Simulation summary

Zn3InAlN4 in Pna21 was studied in DFT-r2SCAN, where its calculated bandgap energy equals 0.46 eV.

BaSrLaMnSiHF4 in R3m was studied in DFT-r2SCAN, where its largest atom-resolved magnetic moment equals 3.21 Bohr magnetons, its spontaneous magnetization equals 0.00 T and its lowest energy among non-FM spin configurations, referenced to FM equals -93 meV per magnetic atom.

Be(SCN)$_2$ in P$\bar{4}$m2 (element: N) was studied in r²SCAN+rVV10, where its principal EFG component V$_{zz}$ at N equals 0.84 10²¹ V/m², its nitrogen quadrupole asymmetry parameter equals 0.85, its ¹⁴N quadrupolar coupling constant C$_Q$ equals 0.416 MHz and its highest ¹⁴N NQR frequency equals 0.400 MHz.

Within DFT-r2SCAN, Be3P2 in I41/acd is found to have a magnetic moment per atom of 0.00 μ_B/atom.

Within DFT-r2SCAN, Sr4SnRuO8 (strontium tin ruthenium oxide) in P4/mmm, No. 123 is found to have a shear modulus G of 72 GPa and a Young's modulus of 183 GPa.

RuV$_2$O$_5$ in Pmn2$_1$ was studied in r²SCAN+U, where its volumetric mass density equals 5.70 g/cm³, its energy above the lowest-energy combination of other phases equals 62 meV atom⁻¹ and its density of states at the Fermi level equals 0.17 per eV per atom.

LaYCrO$_6$ in Pc was studied in DFT-r2SCAN, where its atomic volume equals 14.0 A^3/atom.

A (012) slab of MnPd$_2$Zn in Pmma was studied in DFT-r2SCAN, where its E$_{vac}$ − E$_F$ equals 4.56 eV.

Within DFT-r2SCAN, Lu3InC in Cmcm is found to have a magnetic moment per atom of 0.19 μ_B/atom.

Within DFT-r2SCAN, Nb$_5$B$_3$ in P6$_3$/mmc is found to have a magnetic moment per atom of 0.00 μ_B/atom.

Au$_2$InSn$_2$Si$_3$ in P$\bar{3}$m1 was studied in DFT-r2SCAN, where its formation energy per atom equals 0.00 eV/atom.

Within DFT-r2SCAN, Mn3As in Pm-3n is found to have a calculated bandgap energy of 0.00 eV.